[r²SCAN+rVV10] a single Mo adatom on Cu(111) with Zn in a quarter of its top layer (remark: the added element's arrangement is assumed): shortest distance to an Cu atom at the most stable adsorption site = 2.57 angstrom, adatom height at the lowest-energy site, relative to the outermost atom of the clean surface = 1.92 angstrom, Bader charge at the lowest-energy site = 0.40 e, absolute Hirshfeld spin moment of the adatom at its most stable site = 4.09 μ_B